Calculated properties

At the DD-r²SCAN level, the F_O-Sn_Zn associate in zinc oxide (most stable configuration of each charge state) (remark: the pair may not be bound; its two charges lie on unlike sites or axes; not checked against measurements) shows a charge-state transition level (3+/+) referenced to the VBM of 1.86 eV, a ∂(ε(+3/+1) − E_VBM)/∂P of -34 meV/GPa and a linear pressure coefficient of E_CBM − ε(+3/+1) of 50 meV/GPa.
According to HSE06 on r²SCAN geometries, La_i in amorphous MgSiO₃ (ensemble mean over amorphous models, lowest-energy site in each) (remark: not checked against measurements; a learned potential made the glass; charge or spin leaves the guest in some cells; an electronic state is unsure) has a charge-state transition level (+/0) referenced to the VBM of 5.38 eV.
According to DFT-HSE06, the Bi_Ge-Bi_Ge associate in germanium (most stable configuration of each charge state) (remark: the pair may not be bound) has a charge-state transition level (2+/0) referenced to the VBM of 0.43 eV, a ∂(ε(+2/0) − E_VBM)/∂P of -12 meV/GPa and a linear pressure coefficient of E_CBM − ε(+2/0) of 62 meV/GPa.
At the G₀W₀@r²SCAN + r²SCAN relaxation energies level, a Pd_Pb center in rhombohedral PZT 50/50 [R3m, rhombohedral] (site 3a, first coordination shell 9 × O, average site–O distance 2.77 Å) (remark: a lower state may be missing; less sure for a partly filled d or f shell; a charge may not be stable; the host's gap is unsure; not converged with the cell's size; not checked against measurements) shows a charge-state transition level (0/-) referenced to the VBM of 2.58 eV and a charge-state transition level (-/2-) referenced to the VBM of 2.73 eV.
At the DD-RSH-CAM level, a Be_Al center in monoclinic InAl₇N₈ [Cm, monoclinic] (atomically ordered alloy, substitution at the 4b Wyckoff site, 4 neighbouring N atoms, average site–N distance 1.89 Å) (remark: this method missed its lab check) shows a charge-state transition level (+/0) referenced to the VBM of 0.62 eV and a charge-state transition level (+/0) under the CBM of 4.60 eV.
According to DFT-HSE06, a Ca_Ti center in cubic perovskite strontium titanate (remark: the host's gap is unsure) has a charge-state transition level (0/2-) referenced to the VBM of 0.77 eV and a charge-state transition level (0/2-) under the CBM of 2.56 eV.
At the r²SCAN with HSE06 band edges level, a Mo_Zn center in orthorhombic MgZnO₂ [Pmc2₁, orthorhombic] (ordered alloy) (remark: less sure for a partly filled d or f shell; an unsure finite-size correction; the host's gap may be too narrow) shows a charge-state transition level (4+/3+) referenced to the VBM of 0.42 eV, a charge-state transition level (4+/3+) under the CBM of 3.44 eV, a charge-state transition level (3+/2+) referenced to the VBM of 1.34 eV and a charge-state transition level (3+/2+) under the CBM of 2.52 eV.
At the G₀W₀@r²SCAN + r²SCAN relaxation energies level, a Taᵢ center in cubic scandium oxide [Ia-3, cubic] (remark: a lower state may be missing; spin-orbit coupling matters here, and is left out; less sure for a partly filled d or f shell; the host's gap may be too narrow; not converged with the cell's size; not checked against measurements) shows a charge-state transition level (+/0) referenced to the VBM of 4.37 eV and a charge-state transition level (0/-) referenced to the VBM of 5.23 eV.